Simulation summary

TiPb15O17 [Pmm2]
functional: r²SCAN+rVV10 shifted to the HSE06 gap
refractive index n along [100] at λ = 589 nm: 2.61
b-axis refractive index at 589 nm: 2.63
refractive index for 589 nm light polarised parallel to the c-axis: 2.51

IrNiLa2B2N2 [P-4m2]
functional: DFT-r2SCAN
plasma frequency: 4.14 eV
RMS Fermi velocity: 5.79 ×10⁵ m/s
ρ_0 × λ: 17.6 ×10⁻¹⁶ Ω m²
ω_p,min: 3.82 eV
maximum plasma frequency: 4.71 eV
resistivity–mean free path product along the best axis: 14.7 ×10⁻¹⁶ Ω m²

FeNaS2 [C2/m]
functional: r²SCAN+rVV10
remark: elastically unstable
elastic stiffness constant C11: 42.2 GPa
elastic stiffness constant C12: 7.9 GPa
elastic stiffness constant C13: 13.9 GPa
elastic stiffness constant C22: 71.6 GPa
elastic stiffness constant C23: 8.8 GPa
elastic stiffness constant C33: 30.2 GPa

YHoCBr2 [P3m1]
functional: DFT-HSE06
remark: 4f levels left out
computed band gap: 1.52 eV